Computed values

compound & case & functional & remark & result \\
\hline
amorphous InGaZnO₄ with 6.9 OH/nm² & reaction O-H* + O-Ta(NMe2)4* → (O)2Ta(NMe2)3* + HNMe2 (later ligand exchange; following O-H* + Ta(NMe2)5 → O-Ta(NMe2)4* + HNMe2; the grafted Ta is bonded to two O of the surface), A = 1.16 nm² per surface cell & HSE06-D3(BJ)//r2SCAN+rVV10 & not checked against measurements; one patch of a glass that a learned potential made & reaction energy (to the separated products) 1.48 eV; reaction energy (to the adsorbed products, before desorption) 0.69 eV; desorption energy of the gaseous product 0.80 eV \\
2-atom W cluster on α-cristobalite SiO₂(101) with 4.9 Cl per 100 Å² & most favorable adsorption geometry found, cluster unreacted with the surface & HSE06+D3(BJ)//r2SCAN+rVV10 & the same calculation in r2SCAN+rVV10 missed its lab check; rests on an intact structure that is metastable against reacting with the surface & binding energy per atom against isolated adatoms (positive if bound) 1.67 eV; energy to detach one atom as an isolated adatom 3.35 eV; binding energy per atom against free atoms (positive if bound) 2.13 eV \\